Relaxed structures from a DFT study of F at the Σ5 (310)[001] symmetric tilt grain boundary in fcc Al

They can include metastable forms and reference structures, such as a clean host or a free molecule. Learned potentials proposed many of the starting structures, and made any amorphous part.

A bicrystal and its third vector (Al175F), relaxed in r2SCAN:
176
Lattice="7.9893 6.3161 -0.003 -7.9893 6.3161 0.0131 -0.0289 0.023 28.5355" pbc="T T T"
Al -2.982 2.938 0.003
Al 1.006 2.936 0.002
Al -2.984 5.419 1.288
Al 1.011 5.419 1.286
Al 5.007 5.418 1.272
Al 1.007 11.732 1.284
Al -0.987 3.478 1.788
Al 3.007 3.476 1.789
Al -0.989 9.788 1.787
Al 3.006 9.791 1.786
Al 1.007 1.577 2.368
Al -2.982 7.894 2.367
Al 1.009 7.894 2.37
Al 5.007 7.894 2.367
Al -4.981 6.03 3.028
Al -0.987 6.029 3.029
Al 3.007 6.029 3.027
Al 7.003 6.026 3.021
Al -2.983 4.099 3.712
Al 1.011 4.099 3.71
Al 5.007 4.093 3.699
Al 1.007 10.41 3.708
Al -0.986 2.216 4.279
Al -4.98 8.528 4.298
Al -0.988 8.528 4.279
Al 3.007 8.528 4.282
Al -6.977 6.638 4.945
Al -2.983 6.64 4.928
Al 1.009 6.641 4.929
Al 5.005 6.639 4.931
Al -4.979 4.746 5.557
Al -0.987 4.745 5.558
Al 3.006 4.745 5.558
Al -0.986 11.054 5.567
Al -2.984 2.844 6.196
Al 1.013 2.842 6.193
Al -2.98 9.155 6.203
Al 1.007 9.16 6.196
Al -0.984 0.946 6.819
Al -4.974 7.259 6.839
Al -0.989 7.26 6.814
Al 3.004 7.26 6.821
Al 5.005 5.363 7.447
Al -2.985 5.369 7.462
Al 1.012 5.366 7.457
Al 1.016 11.683 7.461
Al -0.986 3.475 8.078
Al 3.009 3.469 8.08
Al -0.988 9.771 8.106
Al 3.011 9.791 8.073
Al 1.013 1.571 8.718
Al -2.973 7.876 8.74
Al 1.002 7.888 8.71
Al 5.007 7.886 8.715
Al -0.988 5.994 9.344
Al 7.002 5.994 9.323
Al -4.964 5.995 9.371
Al 3.004 5.986 9.355
Al -2.99 4.111 9.993
Al 1.019 4.097 9.985
Al 5.014 4.091 9.985
Al 1.005 10.419 9.983
Al 3.014 8.533 10.539
Al -0.989 2.231 10.569
Al -4.979 8.523 10.58
Al -0.982 8.483 10.654
Al -6.985 6.61 11.249
Al 0.998 6.618 11.22
Al 5.009 6.606 11.23
Al -2.922 6.6 11.334
Al -5.004 4.726 11.904
Al 3.023 4.725 11.91
Al -0.992 4.754 11.887
Al -0.993 11.056 11.889
Al -3.006 2.841 12.486
Al 1.002 2.847 12.492
Al -2.955 9.11 12.498
Al 0.988 9.152 12.462
Al -0.993 0.908 12.987
Al -4.987 7.195 13
Al 3.02 7.212 12.966
F -0.081 6.66 14.06
Al 1.167 5.309 14.184
Al 3.041 3.327 14.256
Al -1.027 3.409 14.261
Al -3.129 5.381 14.333
Al 4.973 5.471 14.288
Al 2.938 9.675 14.259
Al -1.009 9.804 14.268
Al 0.992 11.801 14.314
Al -1.131 7.297 15.396
Al 2.957 7.237 15.55
Al -1.038 0.949 15.557
Al -5.042 7.244 15.577
Al -3.039 2.868 16.047
Al 0.964 2.888 16.029
Al -3.019 9.186 16.058
Al 0.941 9.186 16.056
Al -5.041 4.763 16.626
Al -1.06 4.801 16.628
Al 2.946 4.763 16.612
Al -1.044 11.098 16.645
Al -7.037 6.638 17.306
Al -3.041 6.647 17.286
Al 0.91 6.646 17.273
Al 4.942 6.629 17.286
Al -1.043 2.259 17.972
Al -5.041 8.568 17.99
Al -1.058 8.555 17.953
Al 2.947 8.568 17.971
Al -3.046 4.141 18.542
Al 0.946 4.139 18.537
Al 4.937 4.139 18.536
Al 0.946 10.448 18.547
Al -5.041 6.025 19.189
Al -1.056 6.028 19.203
Al 2.935 6.029 19.173
Al 6.94 6.031 19.184
Al 0.951 1.609 19.817
Al -3.051 7.923 19.821
Al 0.94 7.919 19.809
Al 4.941 7.922 19.813
Al -1.05 3.51 20.46
Al 2.943 3.513 20.454
Al -1.051 9.82 20.45
Al 2.942 9.824 20.454
Al -3.048 5.407 21.079
Al 0.946 5.407 21.073
Al 4.937 5.407 21.062
Al 0.948 11.722 21.077
Al -1.051 0.985 21.723
Al -5.044 7.3 21.733
Al -1.052 7.302 21.72
Al 2.942 7.302 21.716
Al -3.047 2.884 22.343
Al 0.947 2.884 22.341
Al -3.048 9.198 22.341
Al 0.946 9.198 22.338
Al -5.044 4.785 22.983
Al -1.052 4.787 22.981
Al 2.943 4.786 22.978
Al -1.052 11.099 22.977
Al -7.044 6.68 23.621
Al -3.047 6.679 23.608
Al 0.944 6.681 23.607
Al 4.94 6.68 23.607
Al -1.051 2.257 24.258
Al -5.044 8.57 24.269
Al -1.05 8.568 24.254
Al 2.944 8.57 24.257
Al -3.046 4.142 24.827
Al 0.946 4.143 24.823
Al 4.941 4.137 24.814
Al 0.947 10.453 24.825
Al -5.043 6.071 25.512
Al -1.05 6.072 25.508
Al 2.944 6.071 25.509
Al 6.94 6.071 25.495
Al 0.945 1.621 26.173
Al -3.045 7.936 26.17
Al 0.947 7.937 26.169
Al 4.943 7.938 26.171
Al -1.047 3.522 26.75
Al 2.946 3.518 26.752
Al -1.049 9.833 26.751
Al 2.948 9.834 26.754
Al 4.941 5.46 27.241
Al -3.044 5.46 27.254
Al 0.948 5.461 27.25
Al 0.948 11.773 27.252
Al -1.018 0.901 28.529
Al -5.015 7.212 28.537
Al -1.021 7.216 28.526
Al 2.977 7.216 28.526
Al -3.017 9.274 28.536
Al 0.981 9.273 28.537

A bicrystal and its third vector (Al44), relaxed in r2SCAN:
{"group": "Pmmn", "origin": 2, "cell": {"a": 3.995, "b": 28.515, "c": 6.316}, "sites": [["Al", "2a", 0.25, 0.25, 0.1424], ["Al", "2b", 0.25, 0.75, 0.5328], ["Al", "4e", 0.25, 0.0114, 0.1499], ["Al", "4e", 0.25, 0.0555, 0.752], ["Al", "4e", 0.25, 0.1001, 0.3516], ["Al", "4e", 0.25, 0.1442, 0.9566], ["Al", "4e", 0.25, 0.1873, 0.5516], ["Al", "4e", 0.25, 0.5331, 0.5487], ["Al", "4e", 0.25, 0.5774, 0.9476], ["Al", "4e", 0.25, 0.6201, 0.3496], ["Al", "4e", 0.25, 0.6673, 0.748], ["Al", "4e", 0.25, 0.705, 0.1407]]}
